Computed values

| formula | symmetry | theory | energy of mixing from LiNbO3 and NaNbO3 in the R-3 structure [meV/atom] |
|---|---|---|---|
| NaLiNb2O6 | R3 | PBE | 9.440 |